ZnInGaO4 (space group R3m), Ti on In's site, ordered model, charge +1 / PBEsol (remark: its small supercell probably lowers the symmetry) / on-site IFC of Ti (softest axis) 10.4 eV/Å² / on-site IFC of Ti (intermediate axis) 16.9 eV/Å² / largest eigenvalue of the on-site force-constant matrix of Ti 17.0 eV/Å²
silicon, Ti at a substitutional site (Ti_Si), charge-neutral / PBEsol (remark: from a small supercell, whose images affect the defect strongly) / onsite force constant Φii of the titanium atom along any direction 10.2 eV/Å²
c-boron nitride, Ti incorporated on the B sublattice (Ti_B), net charge +1 e / PBEsol (remark: from a small supercell, whose images affect the defect strongly) / onsite force constant Φii of the titanium atom along any direction 38.5 eV/Å²